We ran r2SCAN meta-GGA on NiMg8Ce in #83 and found that its volumetric mass density is 2.98 g/cm^3, its E_hull (compound itself excluded from the hull) is 103 meV per atom, its cohesive energy of the solid is 2.22 eV per atom and its total density of states (TDOS) at EF is 0.66 per eV per atom. When InZnLi3Ge2 in #160 is calculated with HSE06 hybrid DFT, the computed band gap Eg is 0.18 eV.